La4Y3AlO12 in P-1, no. 2; HSEsol; calculated lowest direct band-gap energy E_dir 5.939 eV
Y2FeC2 in C2/m, spins ferromagnetic; GGA-PBEsol; magnetic moment per atom 0.12 μB per atom
Co6BGe2 in P-62m, no. 189; PET-OMat-S (machine-learned potential); average volume per atom 10.8 Å^3/atom
Sb3Al5PAs7 in R3m; r2SCAN meta-GGA; DOS near E_F (about ±0.4 eV) 0.233 states/eV per atom